When the dissociation of adsorbed H2O into adsorbed OH and H on Rh(100) is calculated with RPBE//rev-vdW-DF2 (remark: not checked against measurements), the Δ_rE for separately adsorbed species is -0.12 eV.